DFT results

Task: estimate the MS2 result for Ho in P63/mmc.
Answer: density of states within about 0.2 eV of the Fermi energy 4.971 states/eV per atom, average v_F 0.906 10⁵ m/s, spin polarization around the Fermi energy -64.24 % and largest local magnetic moment (spin contribution) 3.538 μB
When Ho (P63/mmc) is measured, the ordered moment is 9.5 μB (hexagonal, for Ho, neutron diffraction).